## free-standing (101) slab of polar orthorhombic (Pca21) Hf0.5Zr0.5O2 with 7 cation layers, polarization along the c axis, alternating Hf/Zr layers, bare surfaces
r2SCAN+rVV10 results
remark: not checked against measurements; includes the effect of the field from its faces' net charge
excess stress per face along the cell's 5.04 Å edge (positive if tensile): -3.05 N/m
excess stress per face perpendicular to the cell's 5.04 Å edge (positive if tensile): 1.99 N/m
magnitude of the shear excess stress per face along the cell's 5.04 Å edge: 0.03 N/m